First-principles data

| Crystal | Symmetry | System | Functional | Remark | Result |
|---|---|---|---|---|---|
| amorphous SiO2 with a surface Si-CH3 density of 4.1 nm⁻² | - | C atom (in a molecule with no bond to the surface; bonded to H, O and C) of intact adsorbed benzaldehyde, θ = 0.69 nm⁻² | PBEsol ΔSCF on r2SCAN+rVV10 geometries | not checked against measurements; one small patch, and a learned potential made the glass; at best metastable, as a reacted form is lower | core-level C 1s binding-energy shift (relative to C bonded to H, O and C in gaseous benzaldehyde) -1.28 eV |
| amorphous Al2O3 surface with OH at an areal density of 7.2 nm⁻² | - | surface O atom (bonded to 3 Al, and to Ti of the adsorbate; 2.2 Å below the adsorbate-free surface's top heavy atom) beside intact adsorbed Ti(OMe)4, θ = 0.90 nm⁻² | HSE06 ΔSCF on r2SCAN+rVV10 geometries | its lab check passed, but had no case like this; one small patch, and a learned potential made the glass; the surface is metastable, as it has a lower form | O 1s BE (vs. E_vac of the adsorbate-free surface, one-point calibration to experiment) 536.79 eV; O 1s BE shift from the substrate signal 0.80 eV |
| initially bare a-InGaZnO4 after replacement of 3.4 O/nm² with Br (2 Br per O replaced) | - | 1.16 nm² slab cell | RPBE//r2SCAN+rVV10 | a rebuilt layer, which a real surface needn't reach; one patch of a glass that a learned potential made | vacuum potential energy step change from the unmodified surface, relative to the deep-slab potential 0.23 eV |
| amorphous In-Ga-Zn oxide (In:Ga:Zn = 4:2:3) | - | Zn atom (neighbours O at 1.85, 1.87 and 1.91 Å; nearest metal In at 3.01 Å; 2.28 Å from the defect) at an O vacancy (charge +2; the missing O was bonded to 1 In, 1 Ga and 2 Zn; nearest metals Zn at 2.3 Å, Zn at 2.3 Å, Ga at 2.9 Å, Ga at 3.2 Å and In at 3.7 Å) | r2SCAN | not checked against measurements; a learned potential made the glass; includes a lasting rearrangement of the glass; without the cell's charged background, about 0.2 eV higher per unit of positive charge; with the core hole its sign may differ | Zn 1s binding energy shift in the initial-state approximation, relative to the Zn mean in the pristine film 0.81 eV; Zn 1s BE shift (initial state only, same atom, defective minus pristine) 0.73 eV |
| beta-Si3N4 | P63/m | Ga on Si's site, net spin 1 μB at charge 0 and 0 μB at charge -1 | r2SCAN | from an extrapolated curve; such values missed their lab check | E_rel (q = 0, from the q = -1 geometry) 0.43 eV; Huang–Rhys factor in charge state 0, starting from the geometry of charge state -1 7.4 |
| isolated neutral Ca–Ta atom pair | - | spin-polarized (unrestricted), lowest state found | scalar-relativistic r2SCAN | - | number of unpaired electrons (n_α − n_β) at r = 1.3 Å 3; number of unpaired electrons (n_α − n_β) at r = 1.4 Å 3; number of unpaired electrons (n_α − n_β) at r = 1.5 Å 3; number of unpaired electrons (n_α − n_β) at r = 1.6 Å 3; number of unpaired electrons (n_α − n_β) at r = 1.8 Å 5; number of unpaired electrons (n_α − n_β) at r = 2 Å 5 |
| the reaction Ti(CH3)2* → Ti(CH3)* + CH3* on Al-terminated Al3Ti(110) | - | - | harmonic transition-state theory on RPBE//rev-vdW-DF2 | - | log10(k_1/s⁻¹), forward step, T = 200 °C 3.2; log10(k_1/s⁻¹), forward step, T = 300 °C 5.0; log10(k_1/s⁻¹), forward step, T = 400 °C 6.2; log₁₀(k_−1/s⁻¹), reverse step, per site with θ = 1 for each reacting adsorbate, T = 300 °C 8.3 |
| Cl-atom loss on electron ionization of gaseous TeCl(SH) (products: Te(SH)⁺ + Cl + 2 e⁻) | - | - | r2SCAN-D4//ωB97X-D3(BJ) | not checked against measurements; a ground state's spin is unsure | thermochemical threshold at 0 K 11.06 eV |
| Mo(CH2CHCCH2) adsorbed on Mo(110) | - | - | rev-vdW-DF2 | this method missed its lab check; a bond is so stretched that an adsorbate may be little more than its pieces; some starts fell apart, so it may be short-lived | E_f [reference phases: Mo(s), CH4(g), H2(g)] 3.48 eV |
| baddeleyite-type hafnia | - | substitutional fluorine impurity at the oxygen site, at the O site with 3 Hf neighbors (average distance 2.08 Å), spin moment 1 μB in the 0 charge state and 0 μB in the -1 charge state | HISS | a lower electronic state was found; the host also self-traps holes; such values missed their lab check | E_em for hole capture at q = -1 (vertical, if radiative) 5.53 eV |
| clean silicon (001) surface with a 2×1 reconstruction | - | reaction H2Se(g) → SeH* + H* (dissociative adsorption) at the two atoms of one dimer (bare Si and bare Si), in-plane supercell area 2.36 nm² | r2SCAN+rVV10 | - | product-state bond length of the newly formed Se–Si bond 2.30 Å; product-state bond length of the newly formed H–Si bond 1.49 Å |
| dissociation of GeH2Br2 into GeH2Br and Br in the gas phase | - | - | r2SCAN-D4//ωB97X-D3(BJ) | not checked against measurements | energy required to break the bond at T = 0 K 3.41 eV |
| C40 NbSi2(0001) / 4 atomic planes of hcp Ru(0001) / C40 NbSi2(0001) junction | - | layers bottom-up, 1:3:1 surface cells, max. strain 1.6%, close-packed directions parallel | LAK + Landauer transport | the same calculation in r2SCAN missed its lab check on sharp joins of pure metals; an idealized interface | specific resistance 6.26 fΩ m²; average electron reflection coefficient 67.9 %; G/A (Landauer) 0.1084 ×10¹⁵ S/m² |
| copper | Fm-3m, #225 | Al–Al solute pair (both atoms on Cu lattice sites), supercell of 108 sites, pair distance 2.70 Å, ideal sites 2.53 Å apart, 4 shared host neighbours | r2SCAN | this method missed its lab check on indium's pairs in Cu and Ag | binding energy E_b (positive values indicate an attractive interaction) -0.176 eV |
| gaseous ZnMe(SiCl3) | - | name: methyl(trichlorosilyl)zinc | binary-encounter-Bethe (BEB) theory on Hartree-Fock orbitals with an ωB97M-V threshold | not checked against measurements | electron-impact TICS at 10 eV 0.0776 Å²; electron-impact TICS at 12 eV 0.427 Å²; electron-impact TICS at 15 eV 2.12 Å²; electron-impact TICS at 20 eV 6.37 Å²; electron-impact TICS at 30 eV 12.0 Å²; electron-impact TICS at 50 eV 16.6 Å² |
| conversion of the ring species cyclo[C(CHCH)CHCHCHCHCH]* to cyclo[C(CHC)CHCHCHCHCH]* with release of H* onto Ru(0001) | - | - | harmonic transition-state theory on r2SCAN+rVV10//rev-vdW-DF2 | the same calculation in rev-vdW-DF2 missed its lab check on barriers | log10(k_1/s⁻¹), forward step, T = 200 °C 10.4; log10(k_1/s⁻¹), forward step, T = 300 °C 10.9; log10(k_1/s⁻¹), forward step, T = 400 °C 11.2; log₁₀(k_−1/s⁻¹), reverse step, per site with θ = 1 for each reacting adsorbate, T = 300 °C 7.5 |
| amorphous GaZnO_x (Ga/Zn = 5/1) | - | Ga atom (bonded to 4 O; to 5 O without the defect; 2.37 Å from the defect) at an O vacancy (charge +2; the missing O was bonded to 4 Ga; nearest metals Ga at 1.9 Å, Ga at 2.1 Å, Ga at 2.2 Å, Ga at 2.4 Å and Ga at 3.6 Å) | LAK on r2SCAN geometries | such values missed their lab check; a learned potential made the glass | NQCC C_Q for Ga-71 10.1 MHz |
| bare TiN(100) vs. a-Al2O3, σ(OH) = 7.2 nm⁻² | - | initial uptake of bis(ethylbenzene)molybdenum after the inhibitor bis(dimethylamino)dimethylsilane (100 Pa; a full layer wherever it stays), precursor pressure of 10 Pa | transition-state theory on r2SCAN+rVV10 (no better than guessing on published processes) | this method missed its lab check on sticking probabilities; first steps on ideal surfaces, not a film's selectivity; one patch of a glass that a learned potential made; the slab has a lower form; this approach missed its lab check on selectivity; uptake on TiN(100) is rough | log10 of the uptake rate ratio, TiN(100) versus Al2O3, 150 °C 8.9 |
| ligand-exchange pathway from AlH(CH3)2 + AlI3 to AlH(CH3)I + Al(CH3)I2 in the gas phase | - | - | CCSD(T)//ωB97X-D3(BJ) | not checked against measurements | Δ_rH(298 K) -24.4 kJ/mol |
| [Ta(H2NSO3)(OH)4(H2O)] dissolved in water | - | octahedral, singlet, ligand bound by 1 sulfuryl O; ligand, in any protonation state: sulfamate | ωB97M-V/SMD//B3LYP-D4 with 12 explicit outer waters | - | summed IAO partial charge of the outer waters 0.21 e |
| breakdown of (CH3)2NNH2* into N(CH3)2* and NH2* on an Rh(111) surface carrying a preadsorbed N layer of 6.0 atoms per nm² | - | slab cell with a surface area of 1.01 nm² | RPBE//rev-vdW-DF2 | the layer has a lower arrangement that the search missed; the layer rearranges into a higher form than its reference, and a lower one may exist; any barrier to entering the layer is left out | TS energy vs. gas-phase reactant 0.46 eV |
| hydrogenated amorphous silicon carbonitride (SiCN:H) with 39% H | - | - | DD-PBE0 on r2SCAN+rVV10 cells | the glass is a bond-switching model | computed band gap measured between the tail-state edges 5.89 eV |
| antipolar orthorhombic (Pbca) Hf0.5Zr0.5O2 with Ga on 6.25% of the cation sites and compensating vacancies on 1.56% of the O sites | - | clamped to the polar phase's (111) plane at -1% biaxial strain, in its own lowest orientation, one quasi-random Hf15Zr15Ga2O63 cell | PBEsol | not checked against measurements | smallest of the three pseudocubic lattice parameters 4.982 Å; intermediate axis length of the pseudocubic unit cell 5.040 Å; long-axis lattice parameter of the pseudocubic cell 5.199 Å |
| an isolated pair of neutral Al and Cs atoms | - | lowest electronic state found, classical scattering by the repulsive part of the potential, by centre-of-mass energy | scalar-relativistic r2SCAN | not checked against measurements | MTCS at 100 eV 4.59 Å²; MTCS at 300 eV 2.53 Å²; MTCS at 1000 eV 1.25 Å²; MTCS at 3000 eV 0.584 Å² |